| Compound | Space group | System | Method | Remark | Result |
|---|---|---|---|---|---|
| gallium arsenide (GaAs) | F-43m, No. 216 | ordered Sb-for-As substitution (1 per 4 As sites), P-43m Ga4As3Sb cell, zero net charge, [111] tensile loading, transverse and shear stresses relaxed | r²SCAN | - | Cauchy stress at 15% tensile strain 11.7 GPa; Cauchy stress at 16.2% tensile strain 11.5 GPa; Cauchy stress at 17.5% tensile strain 11.1 GPa |
| indium (In) | I4/mmm, No. 139 | body-centred tetragonal structure, in tension along [001], other stresses relaxed | PBEsol | in r2SCAN the structure is unstable, or nearly so, even before it's strained | Cauchy stress at 1% tensile strain 0.11 GPa; Cauchy stress at 2.5% tensile strain 0.34 GPa; Cauchy stress at 5% tensile strain 0.84 GPa; Cauchy stress at 7.5% tensile strain 1.39 GPa; Cauchy stress at 10% tensile strain 1.98 GPa; Cauchy stress at 12.5% tensile strain 2.59 GPa |